Computed values

1. non-crystalline Ga-Zn oxide of metal composition Ga:Zn = 2:1, Ga atom (bonded to 4 O at 1.79 to 1.92 Å) (the lower in coupling of 2 such), defect-free, melt-quenched sample 7: r2SCAN meta-GGA (remark: such values missed their lab check; a learned potential made the glass) NQCC C_Q for Ga-71 -20.5 MHz, electric-field-gradient (EFG) asymmetry η 0.63
2. amorphous InGaZnO4 generated with a cooling rate of 3 K/ps, Ga atom (bonded to 4 O; 3.03 Å from the defect) at an O vacancy with one H 4.4 Å away (charge +1; as H on metal; the missing O was bonded to 2 Ga and 1 Zn; the metals nearest to the vacant site are Ga at 1.8 Å, Ga at 2.0 Å, Zn at 2.7 Å, Zn at 2.9 Å and Zn at 3.2 Å): HSE06 on r2SCAN geometries (remark: such values missed their lab check; a learned potential made the glass) NQCC C_Q for Ga-71 -20.7 MHz
3. amorphous In-Ga-Zn oxide (In:Ga:Zn = 1:4:1), Ga atom (bonded to 4 O; 3.52 Å from the defect) at an O vacancy holding one H (charge +1; as H on metal; the missing O was bonded to 1 In, 1 Ga and 1 Zn; nearest metals Ga at 2.1 Å, Zn at 2.1 Å, In at 2.7 Å, Ga at 2.7 Å and Zn at 3.1 Å): HSE06 on r2SCAN geometries (remark: such values missed their lab check; a learned potential made the glass) NQCC C_Q for Ga-71 -18.1 MHz
4. amorphous Ga2O3, Ga atom (bonded to 4 O; 3.27 Å from the defect) at an O vacancy holding one H (charge +1; as H on metal; the missing O was bonded to 3 Ga; nearest metals Ga at 1.6 Å, Ga at 2.8 Å, Ga at 3.0 Å, Ga at 3.1 Å and Ga at 3.3 Å): HSE06 on r2SCAN geometries (remark: such values missed their lab check; a learned potential made the glass) NQCC C_Q for Ga-71 13.4 MHz
5. a-In–Ga–Zn–O with cation ratio In:Ga:Zn = 4:1:1, Ga atom (bonded to 5 O at 1.91 to 2.09 Å), defect-free, melt-quenched sample 5: HSE06 on r2SCAN geometries (remark: such values missed their lab check; a learned potential made the glass) NQCC C_Q for Ga-71 -13.4 MHz
6. amorphous Ga-Zn oxide (Ga:Zn = 5:1), Ga atom (bonded to 4 O at 1.85 to 1.95 Å), defect-free, quenched sample 5: HSE06 on r2SCAN geometries (remark: such values missed their lab check; a learned potential made the glass) NQCC C_Q for Ga-71 30.4 MHz
7. non-crystalline In-Ga oxide of metal composition In:Ga = 1:5, Ga atom (with a share of the trapped electrons; neighbours O at 1.96, 2.00 and 2.15 Å; nearest metal In at 2.96 Å; 3.25 Å from the defect) at an O vacancy holding one H (charge -1; as H on metal; the missing O was bonded to 3 Ga; nearest metals Ga at 2.0 Å, Ga at 2.2 Å, Ga at 2.2 Å, Ga at 3.4 Å and In at 3.5 Å): HSE06 on r2SCAN geometries (remark: such values missed their lab check; a learned potential made the glass; it may ionize in a larger cell; metals trap two of the electrons, and in HSE06 such forms are almost never as stable as charge +1) NQCC C_Q for Ga-71 -26.0 MHz, electric-field-gradient (EFG) asymmetry η 0.79
8. a-In–Ga–Zn–O with cation ratio In:Ga:Zn = 2:1:2, Ga atom (neighbours O at 1.89, 1.92, 1.92 and 1.98 Å; H at 1.75 Å; nearest metal Ga at 2.98 Å; 1.75 Å from the defect) at interstitial H (charge -1; as H on metal; nearest metals Ga at 1.7 Å, In at 1.8 Å, Zn at 3.0 Å, In at 3.0 Å and Zn at 3.1 Å): LAK on r2SCAN geometries (remark: such values missed their lab check; a learned potential made the glass; usually not the lowest form at this charge; includes a lasting rearrangement of the glass) NQCC C_Q for Ga-71 17.1 MHz, electric-field-gradient (EFG) asymmetry η 0.12
9. a-In–Ga–Zn–O with cation ratio In:Ga:Zn = 2:3:1, Ga atom (neighbours O at 1.85, 1.88, 1.89 and 1.91 Å; nearest metal Zn at 2.93 Å; 2.15 Å from the defect) at an O vacancy (charge +2; the missing O was bonded to 1 In and 2 Ga; nearest metals Ga at 1.9 Å, In at 2.0 Å, Ga at 2.2 Å, In at 2.9 Å and Ga at 3.6 Å): HSE06 on r2SCAN geometries (remark: such values missed their lab check; a learned potential made the glass; includes a lasting rearrangement of the glass) NQCC C_Q for Ga-71 30.7 MHz, electric-field-gradient (EFG) asymmetry η 0.40
10. non-crystalline In-Ga oxide of metal composition In:Ga = 3:1, Ga atom (bonded to 4 O; 3.77 Å from the defect) at an O vacancy (charge +2; the missing O was bonded to 3 In and 1 Ga; nearest metals In at 2.1 Å, Ga at 2.4 Å, In at 2.5 Å, In at 2.7 Å and Ga at 3.3 Å): r2SCAN meta-GGA (remark: such values missed their lab check; a learned potential made the glass; the sign means little, as η is near 1) NQCC C_Q for Ga-71 -6.0 MHz, electric-field-gradient (EFG) asymmetry η 0.92
11. a-In–Ga–Zn–O with cation ratio In:Ga:Zn = 5:1:6, Ga atom (bonded to 4 O at 1.82 to 1.87 Å), defect-free, melt-quenched sample 7: HSE06 on r2SCAN geometries (remark: such values missed their lab check; a learned potential made the glass) NQCC C_Q for Ga-71 -6.6 MHz
12. non-crystalline In-Ga oxide of metal composition In:Ga = 1:1, Ga atom (bonded to 4 O; 3.66 Å from the defect) at an O vacancy holding one H (charge +1; as H on metal; the missing O was bonded to 3 Ga; nearest metals Ga at 1.7 Å, Ga at 2.0 Å, Ga at 2.3 Å, Ga at 3.3 Å and In at 3.5 Å): HSE06 on r2SCAN geometries (remark: such values missed their lab check; a learned potential made the glass) NQCC C_Q for Ga-71 13.4 MHz
13. non-crystalline Ga-Zn oxide of metal composition Ga:Zn = 1:5, Ga atom (neighbours O at 1.82, 1.82, 1.83 and 1.93 Å; nearest metal Zn at 3.04 Å; 2.48 Å from the defect) at interstitial H (charge +1; as a hydroxyl; nearest metals Ga at 2.5 Å, Zn at 2.6 Å, Zn at 2.9 Å, Zn at 2.9 Å and Zn at 3.0 Å): LAK on r2SCAN geometries (remark: such values missed their lab check; a learned potential made the glass) NQCC C_Q for Ga-71 18.7 MHz, electric-field-gradient (EFG) asymmetry η 0.73
14. a-In–Ga–Zn–O with cation ratio In:Ga:Zn = 3:1:2, Ga atom (bonded to 5 O; 2.49 Å from the defect) at an O vacancy with one H 2.8 Å away (charge -1; as H on metal; the missing O was bonded to 2 In, 1 Ga and 1 Zn; the metals nearest to the vacant site are In at 1.5 Å, In at 2.1 Å, Zn at 2.2 Å, Ga at 2.2 Å and Ga at 3.4 Å): LAK on r2SCAN geometries (remark: such values missed their lab check; a learned potential made the glass; metals trap two of the electrons, and in HSE06 such forms are almost never as stable as charge +1) NQCC C_Q for Ga-71 -23.8 MHz
15. non-crystalline In-Ga oxide of metal composition In:Ga = 1:2, Ga atom (bonded to 4 O at 1.81 to 1.93 Å), defect-free, melt-quenched sample 8: r2SCAN meta-GGA (remark: such values missed their lab check; a learned potential made the glass) NQCC C_Q for Ga-71 -26.7 MHz, electric-field-gradient (EFG) asymmetry η 0.84
16. amorphous In-Ga-Zn oxide (In:Ga:Zn = 1:1:4), Ga atom (bonded to 4 O; 3.63 Å from the defect) at interstitial H (charge -1; as H on metal; nearest metals Zn at 1.8 Å, Ga at 1.8 Å, Zn at 2.2 Å, Zn at 2.5 Å and Zn at 2.7 Å): LAK on r2SCAN geometries (remark: such values missed their lab check; a learned potential made the glass; usually not the lowest form at this charge; the sign means little, as η is near 1) NQCC C_Q for Ga-71 -11.4 MHz